LAK on r2SCAN geometries run on amorphous multicomponent oxide with In, Ga and Zn cations in a mole ratio of 4:1:1, Ga atom (bonded to 5 O; 2.64 Å from the defect) at an O vacancy holding one H (charge -1; as H on metal; the missing O was bonded to 3 In and 1 Zn; nearest metals In at 1.9 Å, Zn at 2.2 Å, In at 2.3 Å, In at 2.5 Å and Ga at 3.2 Å) (remark: such values missed their lab check; a learned potential made the glass; it may ionize in a larger cell; metals trap two of the electrons, and in HSE06 such forms are almost never as stable as charge +1) finished: gallium-71 quadrupolar coupling C_Q = 23.5 MHz
DFT-HSE06 run on ferroelectric orthorhombic HfO2, W incorporated on the Hf sublattice, charge 0, spin 1, about C1 symmetry, nucleus: Hf with 7 O at 2.04 to 2.25 Å, 3.51 Å from the atom with the most spin (remark: the electron may be partly the host's own) finished: net unpaired spin inside the atomic Voronoi polyhedron = 0.003 electrons, d-projected spin magnetization within the atom's PAW sphere = 0.002 electrons
optB88-vdW//rev-vdW-DF2 run on SiF3CH3(ads) → SiF2CH3(ads) + F(ads) on CoSi2(110) with mixed Co/Si termination (remark: not checked against measurements) finished: ΔE of reaction with adsorbates at infinite separation = -0.12 eV
ωB97M-V/SMD//B3LYP-D4 run on the second transition state in the aqueous cleavage of the B-O bond of BF2-OSi(OH)3 (a cluster model of borosilicate glass) by H2F3⁻, 3 further explicit waters, etchant at 1 mol/L, associative path; at this point: H transfer finished: Wiberg bond index of the B–O bond to the leaving group = 0.61, IAO charge on the central B atom = 1.02 e, charge of the departing O atom in the intrinsic atomic orbital basis = -0.82 e
DD-r2SCAN run on zinc-blende SiGe [F-43m], B on Ge's site next to a vacancy of Ge, an ordered alloy, net spin 0 μB at charge -1 and 1 μB at charge -2, in a metastable form at charge -1 (remark: the same atoms are lower as another defect; the spin is unsure; the pair isn't bound at some charges; such values missed their lab check) finished: structural relaxation energy of the q = -1 state from the atomic positions of the q = -2 state = 0.16 eV, mean number of phonons emitted (Huang–Rhys factor) on relaxing in charge state -1 from the charge -2 geometry = 7.0, effective phonon frequency ħΩ for charge state -1 in the -1/-2 configuration coordinate diagram = 23 meV, structural relaxation energy of the q = -2 state from the atomic positions of the q = -1 state = 0.15 eV, mean number of phonons emitted (Huang–Rhys factor) on relaxing in charge state -2 from the charge -1 geometry = 6.3, effective phonon frequency ħΩ for charge state -2 in the -1/-2 configuration coordinate diagram = 24 meV
HSE06 on r2SCAN geometries run on amorphous oxide of In and Zn in the atomic ratio 1:2, In atom (bonded to 5 O at 2.09 to 2.20 Å), defect-free, melt-quenched sample 3 (remark: such values missed their lab check, which had only other elements; a learned potential made the glass) finished: ¹¹⁵In C_Q = 288 MHz
TASK on r2SCAN geometries run on V-substituted Si3Ge (P-4m2, 2.08% of Si atoms replaced, dopant density 7.5×10²⁰ cm⁻³), ordered-alloy crystal, periodically repeated neutral dopant, C2v site next to 2 Si and 2 Ge, fixed undoped r2SCAN cell, no spin–orbit coupling (remark: not checked against measurements; another form is close in energy, and other methods may prefer it) finished: magnetic moment per impurity atom = 1.14 μB, magnetic moment of the vanadium atom = 1.68 μB, mag. moment on the atoms bonded to V = -0.29 μB
ωB97M-V//ωB97X-D3(BJ) run on gas-phase dissociation VPhCl3 → VPhCl2 + Cl (remark: not checked against measurements) finished: bond dissociation energy at 0 K = 3.20 eV
r2SCAN+rVV10 run on initially unpassivated tungsten (110) surface with sulfur adsorbed to an areal density of 4.7 atoms/nm², simulation cell with a 0.85 nm² cross-section parallel to the surface finished: avg. Bader partial charge, added S on 3 W = -0.85 e, d(S-W), mean for added S bonded to 3 W = 2.437 Å
r2SCAN+rVV10 run on WF6 on OH/H-terminated GaN(10-10), one OH per top Ga and one H per top N, intact molecule, surface coverage 1.01 nm^-2 (remark: at best metastable, as a reacted form is lower in r2SCAN+rVV10; a bond of the surface opens) finished: length of the shortest adsorbate-to-surface W-O bond = 1.82 Å, O-H(surf)···F hydrogen bond length (shortest, H···F) = 1.41 Å, largest adsorption-induced change in W-F bond length = 0.160 Å
DFT-HSE06 run on monoclinic ZrO2 [P21/c, no. 14], complex of Ta incorporated on the Zr sublattice and Y incorporated on the Zr sublattice, lowest-energy configuration for each charge state (remark: the supercell may bias an open shell's anisotropy; not checked against measurements) finished: gradient of formation energy against tensile biaxial strain, (001) plane, charge +1, p-type limit (EF at VBM) = -34 meV/%, dE_f/dε (uniaxial stress ∥ [100], tensile ε > 0, q = +1, EF = E_VBM) = -9 meV/%
B3LYP-D4/C-PCM run on the second transition state in the aqueous cleavage of the W-O bond of WO2(OH)-OWO2OH (a cluster model of WO3) by NH2OH (by its O), 3 further explicit waters, etchant at 1 mol/L, a path on which the metal first binds the new group; at this point: W-O breaks finished: interatomic distance r(W-O) for the bond to the departing group = 3.298 Å, imaginary frequency (absolute value) = 35 cm⁻¹